Crystal	Symmetry	System	observed	Theory	E<sub>form</sub> [eV atom⁻¹]
Li<sub>2</sub>CdSiO<sub>4</sub>	No. 62	-	-	DFT-r2SCAN	-2.4
Sr-Au-Cd compound SrAuCd	No. 62	-	-	DFT-r2SCAN	-0.7
NaSbTeO6	P312	-	-	DFT-r2SCAN	-1.5
MgIrBi	F-43m	-	-	DFT-r2SCAN	-0.2
Y2Tl3O2	P4/nmm	-	-	r²SCAN+rVV10	-2.0
B2 NiZn	-	-	-	DFT-r2SCAN	-0.2
Ba<sub>2</sub>AgO<sub>2</sub>Cl<sub>2</sub>	No. 139	-	-	DFT-r2SCAN	-2.2
ScTi2N3	P-3m1	-	-	DFT-r2SCAN	-2.0
Fe-Pt-Cu compound Fe<sub>2</sub>PtCu	No. 123	-	-	DFT-r2SCAN	-0.1
LiThRuSn	F-43m	-	-	DFT-r2SCAN	-0.4
Li3BiSe3	R3c	-	-	r²SCAN+rVV10	-1.0
Ca<sub>2</sub>SiO<sub>4</sub>	No. 19	spin-unpolarized	Ca2SiO4 (phase not stated): formation enthalpy = -538 kcal/mol (298 K)	DFT-r2SCAN	-3.3
NaBP<sub>2</sub>O<sub>7</sub>	No. 64	-	-	r²SCAN+rVV10	-2.4
RbAgCrO4	P-3m1	-	-	r²SCAN+rVV10	-1.6
Rb2MgGeBr6	P-3m1	-	-	r²SCAN+rVV10	-1.5
Ca-La-Bi compound CaLa<sub>2</sub>Bi<sub>3</sub>	No. 71	-	-	r²SCAN+rVV10	-1.1
potassium nickel arsenide K<sub>2</sub>Ni<sub>3</sub>As<sub>3</sub>	No. 187	-	-	r²SCAN+rVV10	-0.4
cesium beryllium hydride CsBeH<sub>3</sub>	No. 62	-	-	r²SCAN+rVV10	-0.3
Na2Be(CN2)2	Pn-3m	-	-	DFT-PBEsol	-0.4
lithium tin sulfide LiSn<sub>2</sub>S<sub>4</sub>	No. 12	-	-	DFT-r2SCAN	-0.7
sodium calcium copper antimonide Na<sub>2</sub>Ca<sub>3</sub>CuSb<sub>3</sub>	No. 38	-	-	DFT-HSE06	-0.8
KTeO<sub>2</sub>F	No. 9	-	-	DFT-r2SCAN	-1.7
CaIrSb	F-43m	-	-	DFT-r2SCAN	-0.5
NaSrPO4	Pnma	-	-	r²SCAN+rVV10	-2.9
LuInSn2	P4/mmm	-	-	r²SCAN+rVV10	-0.4
LaTcSiH	P4/nmm	-	-	DFT-r2SCAN	-0.7
strontium lanthanum gallium oxide SrLa<sub>2</sub>Ga<sub>2</sub>O<sub>7</sub>	No. 139	-	-	DFT-r2SCAN	-3.0
Th-Ni-Ga-Al compound Th<sub>3</sub>NiGa<sub>2</sub>Al<sub>3</sub>	No. 189	-	-	DFT-r2SCAN	-0.6
potassium cadmium phosphide K<sub>4</sub>CdP<sub>2</sub>	No. 166	-	-	DFT-r2SCAN	-0.5
sodium hafnium fluoride Na<sub>2</sub>HfF<sub>6</sub>	No. 162	-	-	DFT-r2SCAN	-3.7
CdGeSb2Br4	P3m1	-	-	HSE06+D3	-0.5
Zr<sub>2</sub>AsTe<sub>2</sub>	No. 166	-	-	rev-vdW-DF2	-1.0